TiTaN2 [P-6m2] by MACE-MPA-0 (machine-learned potential) -> G_Hill 176.0 GPa, Hill Young's modulus EH 438.3 GPa, elastic stiffness constant C11 624.0 GPa, elastic stiffness constant C12 208.8 GPa, elastic stiffness constant C13 133.0 GPa, elastic stiffness constant C33 439.5 GPa
ordered CdSe0.5Te0.5 [P3m1], -0.8% (0001) biaxial strain by PET-OMat-S (machine-learned potential) -> min. optical phonon freq. at Γ (imag. as negative) 30.87 cm^-1
ordered Sn0.5Si0.125Ge0.375 [P3m1], +3% (0001) biaxial strain by GGA-PBEsol (remark: doubtful) -> strain energy 17.29 meV/atom
YSc2In2N5 [Cm] by GGA-PBEsol -> ρ 6.425 g/cm^3, average nearest-neighbor distance 2.251 Å
PbSnSSe [Amm2], P = 4 GPa by r²SCAN -> maximum first-shell bond length around lead 2.954 Å, relative volume variation -8.992 %
Fe2MnPt3Ni2 [Cmmm] by DFT-LDA -> magnetic moment per atom 1.4 μB per atom
NaAgH2O2 [Pma2], +2.4% biaxial strain in the (010) plane by GGA-PBEsol (remark: doubtful) -> hole effective mass (harmonic mean over directions) 2.515 m_0
ordered Cd0.5Hg0.5Te [P3m1] by PET-OMAD-S (machine-learned potential) -> min. optical phonon freq. at Γ (imag. as negative) 19.24 cm^-1
Fe2CoNiB4 [Pm] by GGA-PBE -> heat of formation -0.4 eV/atom
Ge2Sb2S5 [P-3m1] by rev-vdW-DF2 -> volume 22 Å³ per atom
ordered NiGe0.125Si0.875 [Pm] by SevenNet-0 (machine-learned potential) -> volume 12 Å³ per atom
In4TeSe2S [P3m1] by PET-OMat-S+D3(BJ) (machine-learned potential) -> elastic stiffness constant C44 9.25 GPa, VRH Poisson's ratio 0.289
Sc3InN4 [Cmmm], +1.2% biaxial strain in the (001) plane by GGA-PBEsol -> hole effective mass (harmonic mean over directions) 0.363 m_0, strain energy 4.513 meV/atom, average in-plane stress (tensile positive) 5.175 GPa
TaNbO5 [Pm], +1.5% (001) biaxial strain by GGA-PBEsol -> calculated band gap Eg 1.5 eV
TaW4N5 [P-6m2] by GGA-PBEsol -> electronic density of states near the Fermi level (within about 0.2 eV) 0.447 states/eV per atom
Mg5In [P-62m], +2.4% (0001) biaxial strain by r²SCAN (remark: doubtful) -> electronic density of states near the Fermi level (within about 0.2 eV) 0.399 states/eV per atom